{"formula": "N_O near the a-HfO₂/a-InGaZn₄O₇ interface", "case": "0.5 Å into the amorphous InGaZn4O7 from interface 1", "xc": "r²SCAN", "remark": "one site in one model; the glass itself may hold the carrier; the defect moves or rebonds away from this site; its depth differs with its charge; the same calculation in HSE06 missed its lab check", "(+5/+3) charge transition level above the VBM of amorphous InGaZn₄O₇ [eV]": 0.51}
{"formula": "an O vacancy with added N near the interface of amorphous Al2O3 on amorphous InGaZn4O7", "case": "1.9 Å into the amorphous Al2O3 from interface 1", "xc": "HSE", "remark": "one site in one model; the glass itself may hold the carrier; includes a wider rearrangement of the stack; this method missed its lab check", "(+5/+4) charge transition level above the VBM of amorphous InGaZn₄O₇ [eV]": 0.43}